DFT results

Calculations on Al on Si's site next to P on Si's site in Si2N2O in Cmc21 (charge 0, atom: P with 1 O at 1.52 Å and 3 N at 1.65 Å, part of the defect) with HSE06 ΔSCF on r2SCAN geometries (remark: such values missed their lab check, which had only other elements) yield a P 2p core-level binding energy shift relative to substitutional P on the Si site in charge state +1 of -0.92 eV.